Calculated properties

r2SCAN+rVV10 predicts that the etch step (*O)3SiF + HCl(g) → (*O)2SiClF + *OH (HCl breaking the Si-O back bond) on SiO2(101) (α-cristobalite) with a surface hydroxyl density of 4.9 nm⁻² in the form of single silanols (1.63 nm² cell) has a Bader charge of the reacting Si atom at the transition state of 3.32 e, a Bader charge of the reacting O atom at the transition state of -1.55 e, a Bader charge of the reacting Cl atom at the transition state of -0.73 e and a Bader charge of the reacting H atom at the transition state of 0.64 e.